With PBE0-D3(BJ) on r²SCAN+rVV10 geometries, we obtain for the reaction Ga-O + NH3 → Ga-NH2 + H-O of one molecule with one Ga-O bond in a-InGaZnO₄ (one representative site: d(Ga–O) = 1.84 Å, attacked Ga neighbors 4 O, leaving O neighbors 2 Ga + 1 Zn, ∠Ga–O–X = 115°, 122° from this bond) (remark: barely checked against measurements; a learned potential made the glass; other bonds change too; probably about 0.2 eV too low, to judge by coupled cluster on molecules; the search is unsure in glasses with a metal; includes the molecule's move from another atom, where it may react more easily; the attacked bond doesn't fully break) an energy barrier relative to the most stable pre-reaction complex at the bond of 1.00 eV.